Computed values

r2SCAN meta-GGA run on Si: the Si(001) surface with 1 Cl and 2 F added, and 1 Si removed, structure ce1566 finished: energy referenced to the starting point = -0.17 eV